First-principles data

According to HSE06-D3(BJ)//r²SCAN+rVV10, the reaction O-H* + O-Zr(NMe2)3* → (O)2Zr(NMe2)2* + HNMe2 (later ligand exchange; following O-H* + Zr(NMe2)4 → O-Zr(NMe2)3* + HNMe2; the grafted Zr is bonded to one O and one OH of the surface) on α-cristobalite SiO2(101) with a single-silanol surface concentration of 4.9 × 10¹⁴ cm⁻² (1.63 nm² surface cell) (remark: the starting surface has a lower form) has a calculated gap of the thin slab with its surface states (before the step) of 4.57 eV, a highest occupied level of the slab (before the step, relative to vacuum) of -5.61 eV, a lowest unoccupied level of the slab (before the step, relative to vacuum) of -1.03 eV, a calculated gap of the thin slab with its surface states (at the transition state) of 4.65 eV, a calculated gap of the thin slab with its surface states (after the step, with any gaseous product gone) of 4.80 eV and a highest occupied level of the slab (after the step, with any gaseous product gone, relative to vacuum) of -6.12 eV.